HSE06 on r²SCAN geometries gives the intrinsic stacking fault (ISF) on (111) in ZnSe in F-43m (under 2% compressive biaxial strain in the plane, repeated every 46 Å) (remark: not checked against measurements) a calculated band gap without the fault of 2.447 eV.
r²SCAN+rVV10 gives AlHMe2 adsorbed on bare RuAl(110) (coverage 1.00 per nm², intact) (remark: partly dissociated, with a bond stretched by over 18%; at best metastable, as a reacted form is lower in r2SCAN+rVV10) a net Bader charge on the adsorbate of 0.30 e and a work function change on adsorption of 0.10 eV.
DFT (PBEsol) predicts that Mg interstitial migration in ZrSiO4 in I4_1/amd (path: the lowest for long-range travel along one line, charge +2) (remark: not checked against measurements) has a lowest principal value of the saddle's elastic dipole less the ground state's orientation average (positive if it expands the crystal) of -0.8 eV, a middle principal value of the saddle's elastic dipole less the ground state's orientation average (positive if it expands the crystal) of 2.2 eV and a highest principal value of the saddle's elastic dipole less the ground state's orientation average (positive if it expands the crystal) of 3.5 eV.
DFT (PBEsol) predicts that wurtzite AlN with Mg on 8.33% of the cation sites and Hf on 8.33% of the cation sites ((0001) film at +1% biaxial strain, one quasi-random Al40Mg4Hf4N48 cell) (remark: not checked against measurements) has a lattice constant a of 3.212 Å and a lattice constant c of 4.961 Å.
rev-vdW-DF2 predicts that the reaction CCHC* → CHC* + C* on Ru(0001) precovered with 3.9 CO per nm² (1.02 nm² cell) has a C-C distance in the transition state (breaking bond) of 2.08 Å, a magnitude of the transition state's imaginary frequency (rigid slab) of 347 cm-1, a net Bader charge on the adsorbate in the transition state of -1.00 e and a zero-point correction to the forward barrier of -0.09 eV.
RPBE//r²SCAN+rVV10 predicts that the removal of one surface atom as SiH4(g) on H-adsorbed Si(100) (θ = 8.5 H/nm², clean starting surface: p(2×2), buckled dimers) (1.18 nm² cell) (remark: not checked against measurements; a rebuilt layer, which a real surface needn't reach; an upper bound) has a removal energy (at the easiest site found, with any ligands taken from the surface) of 3.54 eV.
PBEsol (partly with r²SCAN force constants) + T-matrix and Boltzmann transport gives V on In's site in ZnInGaO4 in R3m (ordered model, charge +2, no free-carrier scattering, 1e20 defects/cm³) (remark: the same calculation in r2SCAN missed its lab check on dopants that give free carriers; the defect's scattering is probably a little low; the change in the bonds probably reaches beyond the atoms calculated; the real, disordered material conducts heat much less well) a mean phonon-defect scattering rate from the force-constant change alone (0.5 THz) of 0.078 ns⁻¹, a mean phonon-defect scattering rate from the force-constant change alone (1 THz) of 1.1 ns⁻¹, a mean phonon-defect scattering rate from the force-constant change alone (1.5 THz) of 6.9 ns⁻¹, a mean phonon-defect scattering rate from the force-constant change alone (2 THz) of 37 ns⁻¹, a mean phonon-defect scattering rate from the force-constant change alone (3 THz) of 96 ns⁻¹ and a mean phonon-defect scattering rate from the force-constant change alone (4 THz) of 95 ns⁻¹.
PBEsol on HSE06 geometries gives the C_O-C_O complex in beta-Ga2O3 in C2/m (charge -1, spin 1/2, on the O site with 3 Ga at a mean 1.87 Å and the O site with 3 Ga at a mean 1.87 Å, about C2h symmetry, nucleus: O with 3 Ga at 1.85 to 1.94 Å, 3.39 Å from the atom with the most spin, mean of 4 alike) an isotropic ¹⁷O hyperfine coupling a of -2.34 MHz, an axial ¹⁷O hyperfine coupling b (A∥ = a + 2b) of -1.70 MHz, a quadrupole coupling eQVzz/h of ¹⁷O of 5.21 MHz and a net spin on the atom (in its Voronoi cell) of 0.009 electrons.
harmonic transition-state theory on optB88-vdW//rev-vdW-DF2 predicts that the reaction Al(CH3)* + H* → Al* + CH4* on Al-terminated θ-CuAl2(001) (remark: the same calculation in rev-vdW-DF2 missed its lab check on barriers; a lower minimum lies just before the saddle) has a log10 of the forward rate constant in s⁻¹ (200 °C, per site at unit coverages) of -3.3, a log10 of the forward rate constant in s⁻¹ (300 °C, per site at unit coverages) of -0.6 and a log10 of the forward rate constant in s⁻¹ (400 °C, per site at unit coverages) of 1.3.
r²SCAN+rVV10 predicts that the band of the Si-C stretch of CH bonded to C and Si (mixed with the motion of the slab's own bonds; 2 modes per cell) at the reacting site after the step C2H2(g) → C2H2* (at the two atoms of one dimer (bare Si and bare Si)) on otherwise H-covered 3C-SiC(001)-2×1 (1.5 nm² cell) (remark: the product may have lower forms) has a mean length of the stretching bonds of 1.900 Å and a Cartesian force constant between the bond's two atoms (along the bond) of 13.0 eV/Å².
optB88-vdW//rev-vdW-DF2 predicts that SiBr2Cl2(ads) → SiBr2Cl(ads) + Cl(ads) on Si-terminated C54-phase TiSi2(111) (remark: the same calculation in rev-vdW-DF2 missed its lab check) has an activation barrier from the adsorbed reactant of 0.57 eV and an energy of the transition state relative to the gas-phase reactant of 0.01 eV.
r²SCAN+rVV10 predicts that a C atom (in a molecule with no bond to the surface; bonded to 2 H, C and S) of intact adsorbed BuSH on α-cristobalite SiO2(101) with 4.9 single silanols per nm² (coverage 0.61 per nm²) has a bond length C-H of 1.09 Å, a bond length C-C of 1.52 Å, a bond length C-S of 1.83 Å and a height above the adsorbate-free surface's top heavy atom of 1.9 Å.
DFT (r2SCAN) gives an O atom (bonded to 1 In and 2 Ga; 3.92 Å from the defect) at an O vacancy holding one H (charge -1; as H on metal; the missing O was bonded to 2 In and 1 Zn; nearest metals In at 1.6 Å, In at 2.1 Å, In at 2.2 Å, Zn at 2.6 Å and Zn at 3.1 Å) in amorphous In-Ga-Zn oxide (In:Ga:Zn = 3:1:1) (remark: not checked against measurements; a learned potential made the glass; it may ionize in a larger cell; metals trap two of the electrons, and in HSE06 such forms are almost never as stable as charge +1; without the cell's charged background, about 0.2 eV higher per unit of positive charge; with the core hole its sign may differ) an initial-state O 1s binding-energy shift (relative to its element's mean in the defect-free film) of -0.41 eV and an initial-state O 1s binding-energy shift (relative to the same atom without the defect) of -0.14 eV.
HSE06 on r²SCAN+rVV10 geometries gives a vacuum-separated HfO2 (100) slab containing 8 cation planes and constructed from the tetragonal structure (space group P42/nmc) (indexed on a 3.6 × 3.6 × 5.2 Å cell, with 1 × (3 O replaced by 2 N) on each face per 37 Å² cell) (remark: not checked against measurements; it may have no barrier to the lower form; only metastable; the k-mesh can miss a band edge) an electron affinity (from the bulk band edge, mean of both faces) of 0.82 eV.
PBEsol ΔSCF on r²SCAN+rVV10 geometries gives a surface Ni atom (bonded to 4 Si, and to I of the adsorbate; level with the adsorbate-free surface's top heavy atom; one of 4 alike) beside reacted SiI4 (split into I2Si (on Ni and Si) and 2 × I (on Ni and Si)) on clean NiSi(010) surface (indexed in Pnma with b as the shortest axis) (coverage 0.89 per nm²) (remark: its lab check passed, but had no case like this; the thin slab distorts; the surface is metastable, as it has a lower form; its calibration, in a metal, may not carry over; other products may be lower) a core-level Ni 2p3/2 binding energy (from the Fermi level, calibrated to one measured line) of 852.83 eV.
RPBE gives a near-interface C dangling bond with three Si neighbours in SiO2 on the polar 4H-SiC surfaces (0.8 Å into the 4H-SiC from interface 2, the C face, (000-1), of 4H-SiC against SiO2, total charge 0, reaction: among the atoms of C• + HCl, a step that breaks Cl-H and forms Si-Cl and O-H) (remark: one path at one site in one model; not checked against measurements) a reaction energy (final less initial state) of 1.45 eV.